First-principles data

Mg3 N1 Sb1 [Pm$\bar{3}$m, cubic] was studied in PBEsol (remark: without LO-TO splitting), where its highest zone-center phonon frequency equals 452 cm⁻¹.
the Ti-Ir compound TiIr [Pmma, orthorhombic] was studied in HSE06, where its calculated band gap equals 0.00 eV. In experiments on TiIr (phase not stated), the band gap is 0 eV (a metal, no gap).